Computed values

We ran r²SCAN+SOC on LaBiGeO5 (Pbca) and found that its VB spin splitting is 0.00 meV, its valence-band spin-splitting coefficient α is 0.00 eV Å, its conduction-band spin splitting is 0.00 meV and its conduction-band spin-splitting coefficient α is 0.00 eV Å.
We ran r²SCAN+rVV10 on Np3NaRb3S8 (R-3m) and found that its average Bader volume of Rb is 28.7 Å^3, its average Bader volume of Na is 9.0 Å^3, its average Bader volume of Np is 19.4 Å^3 and its average Bader volume of S is 33.7 Å^3.
When In2Ag3Ca (P63/mmc) is calculated with r²SCAN, the ρλ along the worst axis is 14.0 ×10⁻¹⁶ Ω m².
When FeKTeO6 (P312) is calculated with r²SCAN+U, the pressure derivative of the band gap is 37.0 meV/GPa, the computed slope of E_g versus the natural logarithm of volume is -1.65 eV, the computed direct-gap volume deformation potential a_V is -1.83 eV, the fractional change in magnetic moment per fractional change in volume is 0.31 and the modulus of hydrostatic compression is 44.7 GPa.
We ran r²SCAN shifted to the HSE06 gap on Li2Sb(CO3)(PO4) (P21/m) and found that its zero-frequency electronic refractive index is 1.69, its clamped-ion dielectric permittivity ε(∞) is 2.87, its n at 589 nm is 1.72, its static electronic birefringence is 0.068, its birefringence Δn at 589 nm is 0.076 and its V-number is 37.
When Ga6CuY (P4/mmm) is calculated with r²SCAN, the Fermi-level density of states is 0.17 per eV per atom.
When cesium tetrafluoroaluminate (CsAlF4) (I4/mcm) is calculated with r²SCAN, the valence-band hole effective mass within the ab plane is 17 m_e and the c-axis hole mass m_h,c is 39 m_e.
When Cu2MgMnS4 (I-42m) is calculated with r²SCAN, the asymmetry parameter of the electric field gradient at Mn is 0.00, the absolute value of eQV_zz/h at the manganese nucleus is 11.1 MHz, the maximum manganese nuclear quadrupole resonance (NQR) frequency is 3.34 MHz, the V_zz(S) is -4.07 ×10²¹ V/m², the asymmetry parameter of the electric field gradient at S is 0.10 and the absolute value of eQV_zz/h at the sulfur nucleus is 6.83 MHz.
When NiAuZn (I4mm) is calculated with r²SCAN, the absolute value of eQV_zz/h at the zinc nucleus is 0.687 MHz and the maximum zinc nuclear quadrupole resonance (NQR) frequency is 0.206 MHz.
When K4Ba3PaO8 (C2/m) is calculated with r²SCAN, the effective hole mass along a direction tilted 17° from the normal to the b–c plane is 1.3 m_e, the hole effective mass along [010] is 4.0 m_e and the hole band mass in a direction inclined at 17° to [001] is 7.3 m_e.
When Nb4GeC2 (Cmcm) is calculated with r²SCAN, the atomic volume is 13.9 Å³ per atom.
When RhHf5Sb2 (I4/mcm) is calculated with r²SCAN, the heat of formation is -0.61 eV atom⁻¹.
We ran r²SCAN on C16H15N3O (P-1) and found that its r²SCAN bandgap excluding SOC is 2.73 eV.
We ran r²SCAN on PtPd5Sc4 (C2/m) and found that its interband imaginary permittivity ε″ at 0.5 eV is 89, its interband imaginary permittivity ε″ at 0.75 eV is 42, its interband imaginary permittivity ε″ at 1 eV is 29, its interband imaginary permittivity ε″ at 1.25 eV is 22, its interband imaginary permittivity ε″ at 1.5 eV is 16 and its interband imaginary permittivity ε″ at 2 eV is 14.
When SnZn2Zr2 (Cmmm) is calculated with r²SCAN, the plasma energy ħω_p is 3.08 eV, the Fermi-surface rms average of v_F is 3.79 ×10⁵ m/s, the product of resistivity and mean free path is 22.6 ×10⁻¹⁶ Ω m², the min. plasma freq. is 2.77 eV, the max. plasma freq. is 3.56 eV and the electrical resistivity times electron mean free path (ρ·λ) for transport along the best axis is 19.5 ×10⁻¹⁶ Ω m².
We ran HSE on ThCuTlTe3 (Cmcm) and found that its computed E_g (direct) is 1.70 eV, its computed E_g (with SOC) is 1.48 eV and its computed minimum vertical band gap in the presence of SOC is 1.59 eV.